DFT results

Q: What does MGGAC give for BaAu₂SnSb [I-4m2]?
A: The DOS near EF (about ±0.2 eV) is 0.339 states/eV per atom.

Q: What does PET-MAD-S 1.6 (machine-learned potential) give for SrAgCu [I-4m2]?
A: The formation energy from the elements is -0.14 eV/atom.

Task: estimate the HSE06 hybrid DFT result for substitutional Ti on the Sc site in Na₃ScF₆ (sodium hexafluoroscandate) [P2₁/c] (1/4 substitution) (remark: doubtful: it includes the strain energy of another functional's geometry).
Answer: ΔE_sub 1.98 eV

Task: estimate the r2SCAN meta-GGA result for WNi₃Ru [Cm].
Answer: mean nearest-neighbour (NN) distance of nickel for a coordination number of 12 2.579 angstrom and mean nearest-neighbour (NN) distance of ruthenium for a coordination number of 12 2.586 angstrom

Q: What does r2SCAN+D3(BJ) give for Nb3Ga2C [P4132]?
A: The atomic volume is 14.4 A^3/atom.

Task: estimate the HSE06 hybrid DFT result for the (110) surface of Sr5AgZn4 [P4/mmm] (8.1 Å film) (remark: doubtful: it includes the strain energy of another functional's geometry).
Answer: surface energy per unit area 0.54 J m-2

Q: What does DFT (PBEsol) give for a (11-20) film of AuSnAs (about 8 Å thick (on the ordered crystal's own axes), with Li for the outermost Au)?
A: The DOS near EF (about ±0.2 eV) is 0.361 states/eV per atom.

Task: estimate the HSE06 hybrid DFT result for V substituting for Nb in fergusonite YNbO4 [C2/c] (1 in 4) (remark: doubtful).
Answer: ΔE_sub 1.34 eV